Calculated properties

Calculations on a surface N atom (bonded to H and 2 Si; 0.3 Å below the adsorbate-free surface's top heavy atom) beside reacted SiMe3Cl (split into C3H8Si (on N and Si), H (on N) and Cl (on Si)) on β-Si3N4 (0001) surface without adsorbates (coverage = 0.67/nm2) with r²SCAN on r²SCAN+rVV10 geometries (remark: the surface is metastable, as it has a lower form; other products may be lower) yield a net Bader charge of the nitrogen atom in the ground state of -1.97 e and a final-state partial charge on N from Bader analysis, including the charge of the core hole of -1.56 e.

With r²SCAN on r²SCAN+rVV10 geometries, we obtain for an N atom (in C6H18N3Sn; bonded to 2 C and Sn, and to Ti of the surface; one of 2 alike) of reacted Sn(NMe2)4 (split into C6H18N3Sn (on Ti) and C2H6N (on Ti)) on bare TiN (100) substrate (coverage = 0.86/nm2) (remark: other products may be lower) a net Bader charge of the nitrogen atom in the ground state of -1.24 e.